Q: What does r²SCAN give for LiPt8Ga16 in Fm-3m?
A: The net magnetic moment μ is 0.00 μB per atom.

Q: What does r²SCAN+rVV10 give for NaBF4 (sodium fluoroborate) in I41/a?
A: The net magnetic moment μ is 0.00 μB per atom.